First-principles data

crystal & system & functional & q$_{Hirshfeld}$(Sn) [e] & lowest Hirshfeld partial charge on any Cl atom [e] & most positive stockholder (Hirshfeld) charge of any Cl atom [e] & Hirshfeld group charge of the hexafluoroacetylacetonato ligand [e] \\
\hline
gaseous SnCl3(hfac) & name: trichloro(hexafluoroacetylacetonato)tin & ωB97X-D3(BJ) & 0.61 & -0.18 & -0.16 & -0.12 \\